Simulation summary

| compound | space group | system | theory | result | expt. |
|---|---|---|---|---|---|
| chalcopyrite cadmium tin phosphide | - | - | r2SCAN+rVV10 | lattice contribution to the thermal conductivity along a at room temperature (Boltzmann transport, r2SCAN functional) 16.57 W m-1 K-1; component of the lattice thermal conductivity tensor along b at room temperature (DFT-r2SCAN, BTE) 16.57 W m-1 K-1; c-axis lattice thermal conductivity at room temperature from the Boltzmann transport equation with r2SCAN 16.92 W m-1 K-1; κ-weighted median phonon MFP (r2SCAN, BTE, 300 K) 312.0 nm; isotropic average of the lattice thermal conductivity tensor at room temperature without isotopic disorder (phonon Boltzmann equation, r2SCAN meta-GGA) 17.44 W m-1 K-1; r2SCAN BTE 4ph share of heat-carrying phonon scattering at room temperature 18.8 % | thermal conductivity 14 W/(m K) (chalcopyrite, 300 K) |
| lithium scandium oxide (Li3Sc5O8) | R-3m | - | r2SCAN | net magnetic moment μ 0.00 Bohr magnetons per atom | - |
| cadmium antimonide (CdSb2) | P-3m1 | - | r2SCAN+D4 | net magnetic moment μ 0.00 Bohr magnetons per atom | - |
| scandium zirconium nitride (Sc3Zr2N4) | C2/m | spin-orbit: if heavy | phonons alone in r2SCAN, at 300 K | phonon-limited electrical resistivity at room temperature 23.26 micro-ohm cm; r2SCAN electron mean free path at room temperature, including any spin-orbit correction 7.8 nm | - |